Simulation summary

At the LAK on r2SCAN geometries level, an O atom (neighbours Ga at 1.90 Å (which has 4 O), Zn at 1.96 Å (5 O), In at 2.07 Å (4 O); 2.66 Å from the defect) at an O vacancy (charge 0; the missing O was bonded to 4 In; nearest metals In at 2.0 Å, In at 2.1 Å, In at 2.5 Å, In at 2.5 Å and Ga at 3.5 Å) in low-density amorphous InGaZnO4 (5.53 g/cm³) (remark: such values missed their lab check; a learned potential made the glass) shows a NQCC C_Q for ¹⁷O of 3.88 MHz and a quadrupolar asymmetry parameter ηQ of 0.50.